1. gaseous Hf(OiPr)4, name: tetraisopropoxohafnium: ωB97M-V//ωB97X-D3(BJ) (remark: not checked against measurements; the ion is at best metastable) adiabatic electron affinity -0.67 eV, anion vertical detachment energy 1.48 eV
2. SiH₃OCH(CH₂N(CH₃)₂)(CH₃) at the Si-terminated NiSi₂ (111) surface: rev-vdW-DF2 (remark: some starts fell apart, so it may be short-lived) zero-point energy change on adsorption 0.04 eV, net Bader charge on the adsorbate -0.04 e, work function change on adsorption (one adsorbate per 1.15 nm²) -0.85 eV, highest harmonic wavenumber of the adsorbate 3072 cm-1
3. CH₃CC* decomposition to CH₂CC* + H* on the Si termination of C49-TiSi₂(021) in the a < c < b cell setting: optB88-vdW//rev-vdW-DF2 (remark: not checked against measurements) reaction energy (each species adsorbed separately) 0.23 eV
4. amorphous In-Ga-Zn oxide (In:Ga:Zn = 2:1:1), O atom (bonded to 2 In and 1 Ga; 3.52 Å from the defect) at interstitial H (charge +1; as a hydroxyl; nearest metals Ga at 2.5 Å, In at 2.7 Å, In at 3.0 Å, In at 3.3 Å and Zn at 3.5 Å): DFT-r2SCAN (remark: such values missed their lab check; a learned potential made the glass) quadrupole coupling C_Q of ¹⁷O 4.41 MHz, field-gradient asymmetry η 0.59